| Formula | System | Functional | Remark | Parent bulk phase energy with the monoclinic (P21/c) bulk set to zero [meV per cation] |
|---|---|---|---|---|
| T-phase (P42/nmc) Hf0.5Zr0.5O2 (001) film with 8 layers of metal ions and vacuum on both sides | indexed on a 3.6 × 3.6 × 5.2 Å cell, Hf and Zr in alternate planes, in-plane lattice relaxed, with areas as cut, bare | r2SCAN on r2SCAN+rVV10 geometries | not checked against measurements | 113.7 |